Computed values

* TaTi5C4 (P3m1): AM05 N(E) within ~0.2 eV of EF 0.552 states/eV per atom, spin polarization ratio near the Fermi energy 8.99 %, maximum site-projected spin moment 0.134 μ_B
* Fe2CoNi (#123), biaxially strained by -3% in the (110) plane: DFT (PBEsol) net magnetic moment μ 1.90 μB/atom
* Zr2V3Cr (#166): PET-OMat-S (machine-learned potential) (remark: without LO-TO splitting) highest phonon wavenumber at q = 0 (without LO–TO splitting) 284 cm^-1
* Mn3Ge (#221), 120-degree spin ordering: DFT (PBEsol) net magnetic moment μ 0.00 μB/atom [measured: Mn3Ge (D0_22, I4/mmm): saturation moment per atom = 0.23 μB (298 K, composition Mn3.4Ge)]
* BaSrCa2P2O (#107): MACE-MPA-0+D3(BJ) (machine-learned potential) stiffness matrix element C44 27.35 GPa, VRH Poisson's ratio 0.248, polycrystalline longitudinal sound velocity 5.376 km s⁻¹, transverse sound velocity vt of the polycrystalline aggregate 3.112 km s⁻¹, Debye temperature (elastic) 356.2 K
* TiGeO4 (I-4), on the lattice of SiGeO4: DFT (PBEsol) stiffness matrix element C33 28.24 GPa, stiffness matrix element C44 2.17 GPa, VRH Poisson's ratio 0.398, polycrystalline longitudinal sound velocity 2.982 km s⁻¹, transverse sound velocity vt of the polycrystalline aggregate 1.227 km s⁻¹, Debye temperature (elastic) 166.2 K
* La3Au2Si4 (#12): DFT (r2SCAN) Debye temperature (elastic) 324.5 K
* MnAu3Ga (#11): r2SCAN+rVV10 (remark: doubtful: it includes the strain energy of another functional's geometry) E_f -0.22 eV per atom